Computed values

We ran r2SCAN on HSE06 geometries on Nb on Hf's site next to Y on Hf's site in monoclinic HfO2 in P21/c (charge -1, spin 1/2, about C1 symmetry, nucleus: Hf with 7 O at 2.04 to 2.24 Å, 3.4 Å from the atom with the most spin) and found that its N↑ − N↓ in the atom's Voronoi cell is 0.007 electrons. When a Cu dopant on a Si site (Cu_Si) in β-SiC (3C polytype, charge -1, spin 1, about C3v symmetry, nucleus: Si with 4 C at 1.82 to 1.90 Å, 3.03 Å from the atom with the most spin, mean of 3 alike) is calculated with DD-PBE0 on HSE06 geometries, the N↑ − N↓ in the atom's Voronoi cell is 0.008 electrons. When substitutional S paired with substitutional S (S_Si–S_Si) in Si (charge +1, spin 1/2, about D3d symmetry, nucleus: Si with 4 Si at 2.35 to 2.37 Å, 5.91 Å from the atom with the most spin, mean of 12 alike) is calculated with DD-PBE0 on HSE06 geometries (remark: probably depends on the cell's size; sensitive to the k-mesh), the N↑ − N↓ in the atom's Voronoi cell is 0.006 electrons. When a Ta dopant on a Hf site paired with an Y dopant on a Zr site (Ta_Hf–Y_Zr) in HfZrO₄ in Pc, #7 (polar orthorhombic phase, Hf and Zr in alternate (001) planes, charge +1, spin 1/2, about C1 symmetry, nucleus: Hf with 7 O at 2.09 to 2.26 Å, 2.11 Å from the atom with the most spin) is calculated with PBEsol on HSE06 geometries (remark: a lower, rearranged state exists), the N↑ − N↓ in the atom's Voronoi cell is -0.008 electrons.